First-principles data

[r2SCAN with half a core hole] amorphous multicomponent oxide with In, Ga and Zn cations in a mole ratio of 1:2:1, O atom (neighbours Ga at 1.83 Å (which has 4 O), Zn at 1.97 Å (5 O), In at 2.05 Å (5 O); 3.6 Å from the defect) at an O vacancy (charge 0; the missing O was bonded to 2 Ga and 2 Zn; nearest metals Ga at 1.3 Å, Zn at 1.8 Å, Zn at 2.0 Å, Ga at 2.4 Å and Ga at 3.2 Å), spectral broadening 1 eV, measured ZnO peak used as the energy calibration standard (remark: not checked against measurements; a learned potential made the glass; includes a lasting rearrangement of the glass): O K-edge XANES peak height (absolute cross section, peak 1 of 2) = 0.93 Mb, absolute height of the 2nd of 2 peaks in the oxygen K-edge absorption spectrum = 1.29 Mb
[PBEsol (partly with r2SCAN force constants) + T-matrix and Boltzmann transport] cubic aluminium antimonide, Ta at the Al position, neutral charge state, spin moment 2 μB, defect density 1×10²⁰ cm⁻³ (remark: the same calculation in r2SCAN missed its lab check; leaves out scattering by the defect's spin or reorientation): mean defect-induced phonon scattering rate at 0.5 THz = 0.25 ns⁻¹, mean defect-induced phonon scattering rate at 1 THz = 11 ns⁻¹, mean defect-induced phonon scattering rate at 1.5 THz = 100 ns⁻¹, mean defect-induced phonon scattering rate at 2 THz = 59 ns⁻¹, mean defect-induced phonon scattering rate at 3 THz = 16 ns⁻¹
[B3LYP-D4/C-PCM] first intermediate in the aqueous cleavage of the Si-O bond of Si(OH)F2-OH by HF with H3PO4, 3 further explicit waters, etchant at 1 mol/L, its parts already together, associative path; at this point: adduct: r(Si–O_leaving) = 1.679 Å
[r2SCAN] HfC in Fm-3m, interstitial Ga: q_Bader(Ga) = 0.72 e, local magnetic moment on Ga = 0 μB, relaxation volume ΔV_rel = 19.4 Å^3, shortest gallium-carbon distance = 2.01 Å, shortest gallium-hafnium distance = 2.36 Å
[HSE06 on r2SCAN+rVV10 geometries] polar orthorhombic ZrO2 (S.G. 29, Pca21), 1.56% O site vacancies, uncompensated, (001) film at +2% biaxial strain, Zr32O63 cell, lowest unconstrained path found for polarization reversal in 32 formula units (remark: not checked against measurements; the path passes a structure below both polar states; a path that begins at a vacancy wasn't tried): energy barrier to polarisation reversal, ΔEb = 6.6 meV per formula unit
[DD-PBE0 on HSE06 geometries] corundum (aluminium oxide), Hg at the Al position, charge 0, spin 1/2, about C1 symmetry, nucleus: O with 4 Al at 1.84 to 2.00 Å, 6.01 Å from the atom with the most spin: isotropic part of the ¹⁷O hyperfine tensor = -6.73 MHz, uniaxial hyperfine constant b of the oxygen-17 nucleus (A∥ = a + 2b) = -3.48 MHz, oxygen-17 quadrupole coupling constant (QCC) = 2.16 MHz, net spin within the atom's Voronoi cell = 0.019 electrons
[r2SCAN] diamond-cubic germanium, pair made of substitutional C and substitutional In, -1 charge state, lattice parameters fixed at experimental values (remark: such values missed their lab check; one k-point can split like atoms by about 0.3 eV): average change in germanium 2p binding energy from its perfect-crystal value for 3 atoms 2.6 Å from the defect center (initial-state approximation) = 0.15 eV, average change in germanium 2p binding energy from its perfect-crystal value for 3 atoms 3.3 Å from the defect center (initial-state approximation) = -0.62 eV, average change in germanium 2p binding energy from its perfect-crystal value for 5 atoms 4.0 Å from the defect center (initial-state approximation) = -0.11 eV, average change in germanium 2p binding energy from its perfect-crystal value for 5 atoms 4.3 Å from the defect center (initial-state approximation) = -0.30 eV, average change in germanium 2p binding energy from its perfect-crystal value for 3 atoms 4.7 Å from the defect center (initial-state approximation) = -0.18 eV
[HISS] a Si dangling bond (backed by three Si) near the interface of HfO2 on Si(001), 0.7 Å into the Si from interface 2, the lower (001) face of Si against HfO2, total charge 0, reaction: Si• + HF → Si-F + H (remark: one path at one site in one model; a carrier stays in the bands, so the reacting atoms have another charge; not checked against measurements): reaction energy ΔEr with non-interacting reactants and non-interacting products = -0.26 eV
[r2SCAN] ZB gallium monoarsenide, Pt interstitial defect, defect charge of 0 (remark: such values missed their lab check; one k-point can split like atoms by about 0.3 eV): average change in arsenic 3d binding energy from its perfect-crystal value for 3 atoms 2.5 Å from the defect center (initial-state approximation) = 0.00 eV, As 3d binding energy shift relative to defect-free bulk in the initial-state approximation (single atom 3.6 Å from the defect centre) = 0.02 eV, average change in arsenic 3d binding energy from its perfect-crystal value for 3 atoms 3.7 Å from the defect center (initial-state approximation) = -0.02 eV, As 3d binding energy shift relative to defect-free bulk in the initial-state approximation (single atom 4.7 Å from the defect centre) = 0.08 eV
[LAK on r2SCAN geometries] amorphous In-Ga oxide (In:Ga = 2:1), O atom (bonded to 3 In and 1 Ga; 3.48 Å from the defect) at interstitial H (charge -1; as H on metal; nearest metals In at 1.8 Å, In at 2.0 Å, Ga at 2.7 Å, In at 3.5 Å and In at 3.6 Å) (remark: such values missed their lab check; a learned potential made the glass; usually not the lowest form at this charge; includes a lasting rearrangement of the glass): ¹⁷O QCC (C_Q) = 2.86 MHz
[r2SCAN+rVV10 with HSE06 band edges] stibnite antimony(III) sulfide, Au at the Sb position, substitutional on Wyckoff letter c (multiplicity 4), sulfur coordination number 6, mean neighbour distance 2.84 Å (remark: a further charge may be stable): lowest stable defect charge state = -2 e
[PBEsol] one Zr adatom at the A step of Pt(111), the step with a square microfacet (remark: the adatom is metastable, as it's lower once it enters or rearranges the surface): dNN(Pt) at the step foot = 2.56 Å, Bader atomic charge at the step foot = 1.66 e, magnitude of the Hirshfeld-partitioned spin moment at the step foot = 0.00 μB